DFT results

the reaction CH3CH2OH* → CH2CH2OH* + H* on Rh(111) precovered with 1.9 (EtCp) per nm², 1.57 nm² cell by RPBE//rev-vdW-DF2 (remark: any barrier to entering the layer is left out) -> energy of the transition state relative to the gas-phase reactant 0.92 eV
the reaction HCOOH* → COOH* + H* on Ru(0001) precovered with 1.3 dmpd per nm², 1.59 nm² cell, dmpd: 2,4-dimethylpentadienyl by r²SCAN+rVV10//rev-vdW-DF2 (remark: the same calculation in rev-vdW-DF2 missed its lab check on clean surfaces' barriers; the saddle has no imaginary mode on a rigid slab; any barrier to entering the layer is left out) -> energy of the transition state relative to the gas-phase reactant -0.74 eV